- FeNiB, (010) film, thickness ≈ 8 Å, indexed as {100} in the underlying tetragonal cell, Pd substituted for the outermost Fe: r²SCAN net spin moment 0.59 Bohr magnetons per atom
- 1T-VTe₂ (P3̄m1, #164), sheet, 5-layer-thick film: optB86b-vdW net spin moment 0.18 Bohr magnetons per atom
- FeSb₂, (001) film, slab thickness of about 8 Å: r²SCAN net spin moment 0.68 Bohr magnetons per atom
- CrOCl (Pmmn, #59), sheet, 2-layer-thick film: rVV10 net spin moment 1.00 Bohr magnetons per atom
- isoferroplatinum (Pt₃Fe), (111) surface plane, thickness t = 4.5 Å: r²SCAN (remark: not the ground state) net spin moment 1.15 Bohr magnetons per atom
- VFeCoSi (F4̄3m, #216), (110) surface plane, thickness t = 8.0 Å: GGA-PBE (remark: doubtful) net spin moment 0.02 Bohr magnetons per atom
- PdNi (R3̄m, #166), (112̄0) surface plane, thickness t = 5.3 Å: GGA-PBEsol net spin moment 0.57 Bohr magnetons per atom
- MnZnOTe (P3m1), (11-20) surface, 7.8 Å film: GGA-PBE net spin moment 1.25 Bohr magnetons per atom
- Sb₂ScFeO₆ (R3m, #160): SCAN (remark: not the ground state) net spin moment 0.50 Bohr magnetons per atom
- Cu2Sb-type MnAlGe (P4/nmm), (100) surface, 7.7 Å film: LDA net spin moment 0.85 Bohr magnetons per atom
- CoAg (P-6m2): GGA-PBEsol net spin moment 0.84 Bohr magnetons per atom
- RhCo (R3̄m, #166), (112̄0) surface plane, thickness t = 5.2 Å: GGA-PBEsol net spin moment 1.39 Bohr magnetons per atom
- Fe₃Pt, (111) film, t ≈ 9 Å, outermost Fe atoms replaced with Ni: GGA-PBEsol net spin moment 1.47 Bohr magnetons per atom
- Co₃Pd (Imm2, #44), (100) surface plane, thickness t = 5.1 Å: GGA-PBE net spin moment 1.47 Bohr magnetons per atom
- B20 MnSi (P213), (001) surface, 8.9 Å film: r2SCAN+rVV10 net spin moment 1.05 Bohr magnetons per atom
- MnRhP4 (P2/m): r²SCAN net spin moment 0.08 Bohr magnetons per atom
- rhombohedral V₂O₃, (0001) surface plane, thickness t = 4.7 Å: GGA-PBE net spin moment 0.80 Bohr magnetons per atom
- WMoAl₆ (P1̄, #2): GGA-PBEsol net spin moment 0.11 Bohr magnetons per atom
- Pb₂FeTaO₆ (P4/mmm, #123): BLYP (remark: not the ground state) net spin moment 0.38 Bohr magnetons per atom
- Al₂Co (P3̄m1, #164): AM05 net spin moment 0.09 Bohr magnetons per atom
- dhcp Co (P6₃/mmc, #194), (0001) surface plane, thickness t = 13.9 Å: AM05 net spin moment 1.59 Bohr magnetons per atom
- Fe3NiSi2 (Amm2): GGA-PBEsol net spin moment 0.80 Bohr magnetons per atom
- Fe₂Si (I4/mmm, #139): WC net spin moment 0.72 Bohr magnetons per atom
- MoFe2B4 (Immm), (001) surface, 12.5 Å film: r²SCAN net spin moment 0.41 Bohr magnetons per atom
- beta-H₂NiO₂: LDA net spin moment 0.40 Bohr magnetons per atom
- L12 Pd₃Fe, (111) surface plane, thickness t = 4.5 Å: GGA-PBE net spin moment 1.05 Bohr magnetons per atom
- monoclinic Cr₃S₄: GGA-PBEsol net spin moment 1.35 Bohr magnetons per atom
- Rh, (110) film, t ≈ 13 Å, outermost Rh atoms replaced with Ni: revPBE net spin moment 0.15 Bohr magnetons per atom
- TiVO₄ (Cmmm, #65): GGA-PBEsol net spin moment 0.17 Bohr magnetons per atom
- Fe5CoNi2 (Cmm2), (010) surface, 5.8 Å film: vdW-DF-cx net spin moment 2.07 Bohr magnetons per atom
- Ni₃Cu (I4/mmm, #139), (100) surface plane, thickness t = 3.5 Å: GGA-PBE net spin moment 0.49 Bohr magnetons per atom
- CrVO3 (R3c): r2SCAN+rVV10 (remark: not the ground state) net spin moment 1.00 Bohr magnetons per atom